Ba2PtGa7 (P-4m2) / r2SCAN meta-GGA / reflectance (450 nm): 56 % / reflectance (550 nm): 60 % / reflectance (633 nm): 61 % / reflectance (650 nm): 60 %
In2 Pd2 Sr1 (C2/m, no. 12) / r2SCAN meta-GGA / nearest neighbours (Pd–In): 2.68 Å / nearest neighbours (Sr–Pd): 3.21 Å